Relaxed structures from a DFT study of the aqueous equilibrium [V(H2O)6]³⁺ + HPO4²⁻ ⇌ [V(H2PO4)(OH)(H2O)4]⁺ + H2O; ligand, in any protonation state: phosphate

They can include metastable forms and fragments. Learned potentials proposed many of the starting structures.

A dissolved species (11 H, 9 O, 1 P and 1 V atoms, charge +1, triplet), relaxed in B3LYP-D4 in a continuum of water:
22
pbc="F F F"
V 0.423 0.432 0.089
O -3.376 -1.292 -1.202
P -1.837 -1.471 -0.789
O -1.326 -0.01 -0.433
O -1.117 -1.959 -2.02
O -1.714 -2.312 0.462
O 0.669 1.928 -1.288
O 2.278 0.856 0.897
O -0.298 1.891 1.389
O 1.197 -0.87 -1.319
O 0.374 -1.1 1.451
H -3.965 -1.09 -0.455
H 1.146 1.761 -2.119
H 0.88 2.834 -1.006
H 2.642 1.757 0.875
H 3.022 0.24 0.789
H -1.262 1.917 1.514
H 0.093 1.938 2.278
H 0.444 -1.384 -1.748
H 1.835 -1.528 -0.996
H -0.423 -1.693 1.243
H 0.314 -0.846 2.387

A dissolved species (11 H, 9 O, 1 P and 1 V atoms, charge +1, triplet), relaxed in B3LYP-D4 in a continuum of water:
22
pbc="F F F"
V -0.333 -0.401 -0.784
O -0.652 1.043 0.52
P 0.171 1.472 1.731
O -0.625 2.575 2.545
O 1.432 2.208 1.067
O 0.569 0.384 2.664
O 1.708 0.124 -0.913
O -0.682 0.44 -2.376
O -2.335 -1.004 -0.55
O 0.221 -1.638 0.87
O -0.031 -2.238 -1.782
H -0.92 3.348 2.029
H 2.128 2.484 1.69
H 2.341 -0.565 -0.651
H 1.946 0.917 -0.391
H -0.013 1.071 -2.687
H -2.974 -0.297 -0.358
H -2.718 -1.519 -1.28
H -0.433 -2.306 1.135
H 0.406 -1.089 1.675
H 0.64 -2.842 -1.42
H 0.155 -2.167 -2.733

A dissolved species (9 H, 8 O, 1 P and 1 V atoms, charge +1, triplet), relaxed in B3LYP-D4 in a continuum of water:
19
pbc="F F F"
V -0.077 0.16 -0.262
O -1.477 -0.868 0.595
P -1.129 -0.418 2.069
O 0.09 0.49 1.725
O -2.237 0.169 2.859
O -0.617 -1.709 2.868
O -1.231 1.827 -0.437
O 1.473 1.328 -1.04
O -0.519 -0.354 -2.232
O 1.268 -1.37 -0.144
H 0.128 -2.175 2.451
H -1.458 2.364 0.341
H -1.117 2.43 -1.191
H 2.087 1.749 -0.414
H 2.017 0.972 -1.763
H -1.017 -1.176 -2.383
H 0.19 -0.338 -2.897
H 1.932 -1.489 -0.844
H 1.693 -1.592 0.702

A dissolved species (11 H, 9 O, 1 P and 1 V atoms, charge +1, triplet), relaxed in B3LYP-D4 in a continuum of water:
22
pbc="F F F"
V 0.252 0.686 -0.736
O 0.579 -1.004 0.331
P -0.344 -1.769 1.266
O -0.481 -0.786 2.53
O 0.379 -3.081 1.791
O -1.669 -2.154 0.703
O -1.604 -0.196 -1.185
O -0.129 2.096 -1.854
O -0.537 1.624 0.968
O 2.115 1.349 -0.117
O 1.231 -0.275 -2.327
H -0.672 1.022 1.729
H -2.36 0.413 -1.195
H 2.849 1.309 -0.753
H -0.878 2.666 -1.613
H 1.233 -1.247 -2.3
H -1.122 -1.068 3.206
H -1.846 -0.945 -0.578
H 2.167 2.218 0.316
H -1.365 2.12 0.858
H 0.941 -0.031 -3.222
H 1.261 -2.946 2.181

A dissolved species with 12 outer waters (35 H, 21 O, 1 P and 1 V atoms, charge +1, triplet), relaxed in B3LYP-D4 in a continuum of water:
58
pbc="F F F"
V -0.929 -0.518 -0.211
O -1.102 1.009 1.028
P -0.276 1.928 1.919
O -0.76 3.41 1.723
O 1.208 1.827 1.331
O -0.296 1.608 3.384
O 1.157 -0.597 0.06
O -0.737 0.526 -1.776
O -3.031 -0.48 -0.471
O -1.17 -1.73 1.483
O -0.904 -2.295 -1.209
H -0.913 3.695 0.748
H 1.964 2.212 1.908
H 1.641 -0.55 -0.808
H 1.432 0.202 0.565
H 0.02 1.148 -1.78
H -3.304 0.425 -0.736
H -3.305 -1.058 -1.225
H -1.022 -2.706 1.371
H -0.652 -1.476 2.296
H -0.057 -2.663 -1.603
H -1.656 -2.452 -1.829
O 0.189 -1.051 3.699
H 1.139 -1.191 3.569
H 0.067 -0.069 3.673
O 3.082 2.805 2.793
H 3.846 2.21 2.85
H 2.662 2.788 3.694
O 1.561 2.729 5.03
H 1.806 2.077 5.704
H 0.836 2.305 4.508
O 2.355 -0.6 -2.357
H 1.887 -0.012 -2.971
H 3.293 -0.362 -2.437
O 1.972 -3.22 0.664
H 1.776 -2.258 0.651
H 2.803 -3.323 1.151
O 1.411 -3.227 -2.076
H 1.833 -2.378 -2.327
H 1.76 -3.4 -1.174
O -2.904 2.129 -1.612
H -3.363 2.284 -2.451
H -2.104 1.584 -1.839
O -1.752 -0.28 -4.13
H -1.302 0.034 -3.299
H -1.054 -0.693 -4.659
O -3.148 -2.073 -2.678
H -2.751 -1.476 -3.367
H -3.774 -2.661 -3.125
O -1.101 4.069 -0.742
H -0.287 3.666 -1.121
H -1.832 3.492 -1.067
O 1.165 2.599 -1.404
H 1.991 2.87 -1.833
H 1.399 2.377 -0.479
O -0.453 -4.334 1.336
H 0.468 -4.07 1.101
H -0.786 -4.806 0.558
